formula; space group; case; functional; remark; result
Pt2Si; I4/mmm; -1% biaxial strain in the (001) plane; PET-OMAD-S (machine-learned potential); doubtful; "E_strain 0.703 meV/atom; average in-plane stress (tensile positive) -0.430 GPa"
LuNi4P2; P4_2/mnm; +0.75% isotropic strain within the (100) plane; MACE-MPA-0 (machine-learned potential); -; "E_strain 1.094 meV/atom; average in-plane stress (tensile positive) 1.825 GPa"
ScInN2; R-3m; (0001) in-plane biaxial strain of +1.5%, no out-of-plane cell relaxation; AM05; -; "E_strain 7.675 meV/atom; average in-plane stress (tensile positive) 6.683 GPa"
Be3B2O6; P4_2/mnm; -1% uniaxial deformation along [100]; PBEsol; -; "E_strain 0.462 meV/atom; uniaxial normal stress (compression negative) -1.907 GPa"
Eu2SeTe; R-3m; (0001) in-plane biaxial strain of +1.6%, no out-of-plane cell relaxation; SevenNet-l3i5 (machine-learned potential); -; "E_strain 3.433 meV/atom; average in-plane stress (tensile positive) 1.032 GPa"
Ni2Cu3; C2/m; +2.4% biaxial strain in the (001) plane, other dimensions held; PET-OMat-S (machine-learned potential); -; "E_strain 14.49 meV/atom; average in-plane stress (tensile positive) 8.082 GPa"
In2GeSiO7; Cm; -1.6% isotropic strain within the (100) plane; SevenNet-0 (machine-learned potential); -; "E_strain 3.915 meV/atom; average in-plane stress (tensile positive) -3.056 GPa"
Mg2ZnO3; P-3m1; (0001) in-plane biaxial strain of +2%, no out-of-plane cell relaxation; rigid-ion Morse (force field); -; "E_strain 9.345 meV/atom; average in-plane stress (tensile positive) 7.618 GPa"
sodium tellurate(IV) (Na2TeO3); Pma2; +1.5% uniaxial deformation along [100]; PBE; doubtful: it includes the strain energy of another functional's geometry; E_strain -0.419 meV/atom
InAlP2; P-4m2; +1.6% biaxial strain in the (001) plane, other dimensions held; r2SCAN; -; "E_strain 6.327 meV/atom; average in-plane stress (tensile positive) 2.665 GPa"
cubic CsPbF3; Pm-3m; +1.5% uniaxial strain along [001]; PET-MAD-S 1.6 (machine-learned potential); -; "E_strain 1.291 meV/atom; uniaxial normal stress (compression negative) 1.200 GPa"
defect chalcopyrite cadmium gallium telluride; -; -2% isotropic strain within the (100) plane; PET-OMAD-S+D3(BJ) (machine-learned potential); -; "E_strain 4.321 meV/atom; average in-plane stress (tensile positive) -1.217 GPa"
HfPdNi2Ge2; P4mm; under +1.2% shear between [100] and [001]; SevenNet-l3i5 (machine-learned potential); -; "E_strain -0.081 meV/atom; shear stress -0.123 GPa"
GeSi7C7Sn; P3m1; +0.5% uniaxial deformation along [0001]; MACE-MPA-0 (machine-learned potential); -; "E_strain 0.189 meV/atom; uniaxial normal stress (compression negative) 0.971 GPa"
Hg7ZnSe3Te5; R3m; +2.25% biaxial strain in the (0001) plane, other dimensions held; PBEsol; -; "E_strain 9.686 meV/atom; average in-plane stress (tensile positive) 2.103 GPa"
6H-SiC; P63mc; -2% biaxial strain in the (0001) plane; PBEsol; doubtful; E_strain 16.22 meV/atom
Y2ScInN4; Cm; +1% biaxial strain in the (001) plane; PBEsol; -; "E_strain 2.691 meV/atom; average in-plane stress (tensile positive) 3.171 GPa"
AuCuSn2; P-3m1; +0.8% isotropic strain within the (0001) plane; PET-MAD-S 1.6 (machine-learned potential); -; "E_strain 1.150 meV/atom; average in-plane stress (tensile positive) 1.109 GPa"
Sn4S5Se2Te; Cm; (001) in-plane biaxial strain of +2.25%, no out-of-plane cell relaxation; PBEsol; -; "E_strain 7.032 meV/atom; average in-plane stress (tensile positive) 1.954 GPa"
BaSr2Sn3O9; P4/mmm; +3% isotropic strain within the (001) plane; r2SCAN; -; "E_strain 23.59 meV/atom; average in-plane stress (tensile positive) 9.035 GPa"
Ta3TiSi8; C222; +2.4% uniaxial deformation along [010]; MACE-MPA-0 (machine-learned potential); -; "E_strain 9.041 meV/atom; uniaxial normal stress (compression negative) 8.186 GPa"
FeMnSSe; R3m; -2.4% isotropic strain within the (10-10) plane; MACE-MPA-0 (machine-learned potential); -; "E_strain 5.680 meV/atom; average in-plane stress (tensile positive) -1.963 GPa"
Zn2SnGeO6; R3; -0.8% isotropic strain within the (0001) plane; MACE-MPA-0 (machine-learned potential); -; "E_strain 1.610 meV/atom; average in-plane stress (tensile positive) -3.004 GPa"
MgTiGeO5; Amm2; +4.5% biaxial strain in the (100) plane, other dimensions held; PET-OMat-S (machine-learned potential); -; "E_strain 49.92 meV/atom; average in-plane stress (tensile positive) 13.88 GPa"
TiNiSi4; R-3m; -0.5% uniaxial deformation along [11-20]; MACE-MPA-0 (machine-learned potential); -; "E_strain 0.141 meV/atom; uniaxial normal stress (compression negative) -0.608 GPa"
LaYAl2O6; I-42m; (100) in-plane biaxial strain of +3%, no out-of-plane cell relaxation; PET-OMAD-S (machine-learned potential); -; "E_strain 26.12 meV/atom; average in-plane stress (tensile positive) 12.53 GPa"
Nb3VCN3; Pmm2; +1% uniaxial strain along [010]; PET-OMAD-S (machine-learned potential); -; "E_strain 1.632 meV/atom; uniaxial normal stress (compression negative) 5.016 GPa"
Ga2AlN3; R3; +2.4% isotropic strain within the (0001) plane; PBE; -; "E_strain 16.15 meV/atom; average in-plane stress (tensile positive) 9.088 GPa"
Ti2Si3C5; P3m1; uniaxial ε_[1-100] = +2.4%, ε⊥ = 0; PBE; -; "E_strain 7.014 meV/atom; uniaxial normal stress (compression negative) 8.242 GPa"
Li4NCl; R-3m; -1% isotropic strain within the (0001) plane; PBEsol; -; "E_strain 1.192 meV/atom; average in-plane stress (tensile positive) -1.221 GPa"
BST 50/50 (BaSrTi2O6); P4/mmm; +2.4% isotropic strain within the (100) plane; rigid-ion Morse (force field); -; "E_strain 9.343 meV/atom; average in-plane stress (tensile positive) 4.839 GPa"
Bi3SbTe6; R3m; -1.6% isotropic strain within the (0001) plane; GFN1-xTB (tight binding); -; "E_strain 2.866 meV/atom; average in-plane stress (tensile positive) -0.952 GPa"